compound  symmetry  functional  remark  formation energy [eV/atom]
WMo3CrC5  Amm2, #38  vdW-DF-cx  doubtful: it includes the strain energy of another functional's geometry  -0.21
UMo2  Cmcm, #63  PBEsol  -  0.32
NbCo  Pnma, #62  PET-OMat-S (machine-learned potential)  -  -0.05
CuSF  C2/m  r2SCAN  doubtful: it includes the strain energy of another functional's geometry  -0.79